| compound | symmetry | theory | ΔEf [eV/atom] |
|---|---|---|---|
| monoclinic Sn3Pb3STe5 | Cm | PET-OMAD-S (machine-learned potential) | -0.35 |